Calculated properties

Task: estimate the DD-RSH-CAM result for substitutional Ir on the Bi site in rhombohedral Bi2Te3 (remark: this method missed its lab check).
Answer: only stable charge 0.00 e

Task: estimate the HSE06 on r²SCAN geometries result for an O atom (bonded to 1 In and 3 Zn at 1.96 to 2.47 Å) in amorphous In-Zn-O with In:Zn = 1:3 (defect-free quenched configuration #5) (remark: such values missed their lab check; a learned potential made the glass).
Answer: quadrupole coupling C_Q of ¹⁷O -2.32 MHz

Q: What does rev-vdW-DF2 give for CH3CH* on Al/Cu-terminated η2-CuAl(001), Miller indices in the b < c < a setting?
A: The shortest bond from adsorbate C to surface Al is 2.05 Å, the longest C-H bond length within the adsorbate is 1.11 Å and the C-C bond length within the adsorbate is 1.53 Å.

Task: estimate the HSE06 ΔSCF on r²SCAN geometries result for a Ga atom (neighbours O at 1.81, 1.82, 1.85 and 1.87 Å; nearest metal Ga at 3.14 Å; 2.42 Å from the defect) at interstitial H (charge +1; as a hydroxyl; nearest metals Ga at 2.4 Å, Ga at 2.5 Å, In at 3.0 Å, Ga at 3.2 Å and Ga at 3.3 Å) in amorphous In-Ga-O with In:Ga = 1:2 (remark: not checked against measurements; a learned potential made the glass; includes a lasting rearrangement of the glass; without the cell's charged background, about 0.2 eV higher per unit of positive charge).
Answer: core-level Ga 2p binding-energy shift (relative to its element's mean in the defect-free film) 0.24 eV

Q: What does HSE06 ΔSCF on r²SCAN+rVV10 geometries give for an N atom (bonded to 2 C and Ta; one of 5 alike) of intact adsorbed Ta(NMe2)5 on hydroxylated monoclinic ZrO2(-111), with 4.5 bridging OH per nm² (coverage 0.75 per nm²) (remark: its lab check passed, but had no case like this; at best metastable, as a reacted form is lower; a bond of the surface opens)?
A: The core-level N 1s binding energy (from the vacuum level of the adsorbate-free surface, calibrated to one measured line) is 401.67 eV.

Task: estimate the r2SCAN result for substitutional Al on the Ga site paired with a Ga vacancy in wurtzite GaN (total magnetization (μB): 1 for q = -2, 0 for q = -3) (remark: such values missed their lab check).
Answer: emission width at 0 K (hole capture at charge -3) 0.29 eV

Q: What does PBEsol give for a single Co adatom on Cu(111) under 3% of biaxial compression (remark: not checked against measurements)?
A: The hopping diffusion barrier in the easiest direction is 0.020 eV.

Task: estimate the rev-vdW-DF2 result for the reaction Rh(C2H4)2(Cp)* + H* → Rh(C2H4)2* + CpH* on Rh(100) (remark: this method missed its lab check; an adsorbate's ring lies on the surface, and has nearly left its metal; the path may rise further; the barrier may be far too high, as the path may not begin at the reactant's lowest pose; only an estimate, as no saddle converged).
Answer: activation barrier from the separately adsorbed reactants 0.98 eV

Task: estimate the G0W0@ωB97X-D3(BJ)//ωB97X-D3(BJ) result for gaseous InF3(py) (name: trifluoro(pyridine)indium) (remark: not checked against measurements).
Answer: binding energy of occupied level 2 (counted from the highest, with levels of like energy grouped) 12.2 eV, binding energy of occupied level 3 (counted from the highest, with levels of like energy grouped) 12.2 eV, binding energy of occupied level 4 (counted from the highest, with levels of like energy grouped) 12.8 eV, binding energy of occupied level 5 (counted from the highest, with levels of like energy grouped) 13.1 eV, binding energy of occupied level 6 (counted from the highest, with levels of like energy grouped) 13.5 eV and binding energy of occupied level 7 (counted from the highest, with levels of like energy grouped) 13.8 eV

Q: What does r²SCAN+rVV10 give for the reaction HCl(g) → Cl(surface) + 1/2 H2(g) on initially bare ZrN(100), after adsorbing 9.5 Cl per nm² (0.84 nm² cell) (remark: not checked against measurements)?
A: The mean reaction energy (from zero up to this coverage) is -1.99 eV.

Task: estimate the DD-PBE0 on HSE06 geometries result for Li on Mg's site next to Li on Mg's site in MgO [Fm-3m] (charge -1, spin 1/2, about C2v symmetry, nucleus: Mg with 6 O at 2.09 to 2.17 Å, 4.59 Å from the atom with the most spin, mean of 2 alike) (remark: HSE06, which gave the structure, may spread the hole too far).
Answer: quadrupole coupling eQVzz/h of ²⁵Mg 2.58 MHz and net spin on the atom (in its Voronoi cell) 0.001 electrons

Task: estimate the RPBE result for diffusion of the interstitial O along the coincidence interface of tetragonal MoSi2(110) with Si-terminated 3C-SiC(111) (4:9 lattice match, 0.1° rotation, strains of -2% and -2.3% in SiC) (remark: the same calculation in r2SCAN missed its lab check; an idealized interface).
Answer: segregation energy from the same defect in bulk MoSi2 (negative if bound) -4.05 eV

Q: What does HSE06 on r²SCAN geometries give for a Zn atom (bonded to 4 O; 3.03 Å from the defect) at an O vacancy (charge 0; the missing O was bonded to 4 Zn; nearest metals Zn at 1.8 Å, Zn at 1.8 Å, Zn at 1.9 Å, Zn at 3.0 Å and Ga at 3.3 Å) in amorphous Ga-Zn-O with Ga:Zn = 1:1 (remark: such values missed their lab check; a learned potential made the glass)?
A: The quadrupole coupling C_Q of ⁶⁷Zn is -35.1 MHz.

Task: estimate the transition-state theory with Eckart tunneling on PBE0-D3(BJ)//ωB97X-D3(BJ) result for the gas-phase abstraction step Co(TMEDA)Cl2 + O → Co(CH3N(CH2)CH2CH2N(CH3)CH3)Cl2 + OH (tmeda: tetramethylethylenediamine) (remark: not checked against measurements; a far lower saddle may exist; overstated, as the saddle lies below the reactants; the pair may be trapped as a complex).
Answer: log10 of the rate constant in cm³ molecule⁻¹ s⁻¹ (100 °C, quartet path, high-pressure limit) -9.2, log10 of the rate constant in cm³ molecule⁻¹ s⁻¹ (200 °C, quartet path, high-pressure limit) -9.2, log10 of the rate constant in cm³ molecule⁻¹ s⁻¹ (300 °C, quartet path, high-pressure limit) -9.2 and log10 of the rate constant in cm³ molecule⁻¹ s⁻¹ (400 °C, quartet path, high-pressure limit) -9.1

Task: estimate the r2SCAN result for P on Te's site next to a vacancy of Te in zinc-blende CdTe [F-43m] (charge +1, atom: Cd with 1 P at 2.46 Å and 2 Te at 2.82 Å, 2.5 Å from the defect).
Answer: Bader charge of Cd (ground state) 0.56 e and change in the Bader charge of Cd (from the perfect crystal) -0.04 e

Q: What does ωB97X-D3(BJ) give for gaseous Fe(NO)2⁻ (doublet, anion of: dinitrosyliron)?
A: The Fe-N distance (center to ligand) is 1.758 Å.

Q: What does DD-PBE0 on HSE06 geometries give for substitutional B on the Si site paired with substitutional N on the O site in HfSiO4 [I41/amd, #141] (charge +3, spin 1/2, about C1 symmetry, nucleus: Hf with 8 O at 2.06 to 2.59 Å, 3.37 Å from the atom with the most spin) (remark: the isotropic part lacks core polarization)?
A: The isotropic ¹⁷⁷Hf hyperfine coupling a is 11.6 MHz and the axial ¹⁷⁷Hf hyperfine coupling b (A∥ = a + 2b) is 1.67 MHz.

Q: What does HSE06 ΔSCF on r²SCAN geometries give for an In atom (neighbours O at 2.16, 2.17, 2.20, 2.27, 2.33 and 2.33 Å; nearest metal In at 3.31 Å; 2.8 Å from the defect) at interstitial H (charge +1; as a hydroxyl; nearest metals In at 2.7 Å, In at 2.7 Å, In at 2.8 Å, Ga at 3.1 Å and In at 3.5 Å) in amorphous In-Ga oxide (In:Ga = 3:1) (remark: not checked against measurements; a learned potential made the glass; without the cell's charged background, about 0.2 eV higher per unit of positive charge)?
A: The core-level In 3d binding-energy shift (relative to its element's mean in the defect-free film) is 0.62 eV.

Q: What does PBEsol give for a single Ag adatom on two layers of pseudomorphic Ag on Ru(0001) (remark: the same calculation in r2SCAN+rVV10 missed its lab check on metal adatoms; the adatom is metastable, as it's lower once it enters or rearranges the surface; the added element's arrangement is assumed)?
A: The adsorption energy from the free atom (negative if bound) is -2.290 eV.

Q: What does RPBE on r²SCAN geometries give for Mn diffusing interstitially in W [Pm-3n, #223] (remark: not checked against measurements)?
A: The solution energy at the highest saddle (against bulk Mn) is 5.59 eV.

Task: estimate the RPBE on rescaled rev-vdW-DF2 geometries result for one Zr atom filling a monovacancy 2.2 Å beneath the Ti(0001) surface (remark: the same calculation in rev-vdW-DF2 missed its lab check on pure metals; magnetic, but relaxed without spin).
Answer: substitution energy (Zr taken from solid Zr, Ti returned to solid Ti) 0.25 eV and segregation energy (from the like site 4.5 Å deep, negative if this site is favored) 0.07 eV

Q: What does r2SCAN give for As substituting for Si at the coincidence interface of Si-terminated CoSi2(111) with N-terminated wurtzite AlN(000-1) (one solute atom per 1.10 nm², matched at 9:13 surface cells, rotated by 13.9°, AlN strained by 0.7% and 0.7%) (remark: this method missed its lab check; an idealized interface, with no sites tried inside the AlN; the conductor would break within itself first)?
A: The Rice-Wang change in the work of separation per solute atom (negative if embrittling) (solute on the CoSi2 fracture surface) is -1.01 eV and the change in the work of separation per area (solute on the CoSi2 fracture surface) is -0.15 J/m².

Task: estimate the r²SCAN+rVV10 result for a single W adatom on Pt(111) under 1.5% of biaxial tension (remark: not checked against measurements; the slab's magnetism may be an artefact).
Answer: hopping diffusion barrier in the easiest direction 0.553 eV and barrier for exchange with a surface atom 0.713 eV

Q: What does r²SCAN on HSE06 geometries give for substitutional Si on the Hf site paired with substitutional Si on the Hf site in m-HfO2 (charge -1, spin 1/2, about C1 symmetry, nucleus: Si with 3 O at 1.67 to 1.70 Å, part of the defect and with the most spin) (remark: this charge is never the stable one; the isotropic part lacks core polarization)?
A: The isotropic ²⁹Si hyperfine coupling a is -1647 MHz and the axial ²⁹Si hyperfine coupling b (A∥ = a + 2b) is -58.7 MHz.